{"compound": "Mg3NiO4", "space_group": "Pm-3m", "method": "the RPA on the spins' coupling (on r²SCAN+U's orbitals)", "E_AFM − EFM (RPA) [meV per magnetic atom]": -135, "exchange coupling J through a single anion (RPA) [meV]": -22.5}